non-crystalline SnO₂-ZnO-In₂O₃ (36.5 mol% ZnO and 4.2 mol% In₂O₃, balance SnO₂) was studied in r2SCAN+rVV10 (remark: a learned potential made the glass), where its density equals 6.355 g/cm³, its Young's modulus equals 116 GPa, its mean coordination of the cations equals 5.31, its mean bond length equals 2.054 Å and its formation energy equals -1.71 eV/atom. non-crystalline As₃₆S₃₆Ga₂₈ was studied in r2SCAN+rVV10 (remark: a learned potential made the glass), where its density equals 4.064 g/cm³, its Young's modulus equals 42.5 GPa, its mean coordination equals 3.19, its mean bond length equals 2.383 Å and its formation energy equals -0.365 eV/atom. Within r2SCAN+rVV10, amorphous Sb5Se95 (remark: a learned potential made the glass) is found to have a density of 4.295 g/cm³, a Young's modulus of 11.7 GPa, a mean coordination of 2.07, a mean bond length of 2.402 Å and a formation energy of 0.0658 eV/atom. non-crystalline SnO₂-ZnO-MgO-In₂O₃ (molar ratio 48.2:25.6:23.6:2.6) was studied in r2SCAN+rVV10 (remark: a learned potential made the glass), where its density equals 5.819 g/cm³, its Young's modulus equals 122 GPa, its mean coordination of the cations equals 5.26, its mean bond length equals 2.050 Å and its formation energy equals -1.94 eV/atom.